Simulation summary

DFT (r2SCAN) run on K2(O2)F2 (space group P21/c) finished: shortest O–O bond length = 1.20 Å, NN K–F separation = 2.61 Å